According to r2SCAN+U, monoclinic PdNiY2O6 in P21/c, no. 14 has a mean Y on-site force constant of 209 N/m, a mean Ni on-site force constant of 211 N/m, a mean Pd on-site force constant of 589 N/m and a mean O on-site force constant of 192 N/m.
According to r2SCAN and r2SCAN+rVV10, orthorhombic YAsS3 in Ama2, no. 40 (remark: signs depend on the cell's orientation) has a r42 Pockels coefficient of 7.14 pm/V, a r23 Pockels coefficient of 7.02 pm/V, a r33 Pockels coefficient of 6.71 pm/V, a r51 Pockels coefficient of 0.59 pm/V and a r13 Pockels coefficient of 0.49 pm/V.